DFT results

Calculations on a (141)-oriented orthorhombic Sr2BeMnO5 surface (Imma) with r²SCAN yield a surface energy of 1.01 J/m².

With r2SCAN+rVV10, we obtain for cubic Sc4BiAs3 (Pm-3m) a density ρ of 5.79 g/cc, a decomposition energy ΔEd (compound minus competing phases) of 88 meV per atom, a crystal binding energy relative to isolated atoms of 4.91 eV per atom and an electronic density of states at the Fermi level N(EF) of 0.12 per eV per atom.

With r²SCAN, we obtain for monoclinic Mg6V11TcO36 (Cm) a cell volume per atom of 11.2 Å^3/atom.

With HSE, we obtain for tetragonal MgCdS2 (P-4m2) a calculated direct gap Eg^dir of 3.16 eV and a calculated SOC-corrected band gap of 3.14 eV.

With HSE, we obtain for RbCuHfS3 (Cmcm) (elements: metals) a minimum site-exchange energy of two unlike atoms of 2.09 eV.

With r²SCAN, we obtain for cubic HfNi4Ag (F-43m) a density ρ of 11.24 g/cc, a decomposition energy ΔEd (compound minus competing phases) of 18 meV per atom, a crystal binding energy relative to isolated atoms of 4.96 eV per atom and an electronic density of states at the Fermi level N(EF) of 0.62 per eV per atom.

With r²SCAN, we obtain for Rb3MnRh2Sn4O14 (P-1) an E_form of -1.69 eV per atom.

Calculations on WIr3Al3Si2 (Cmmm) with r²SCAN yield a net magnetization of 0.00 Bohr magnetons per atom.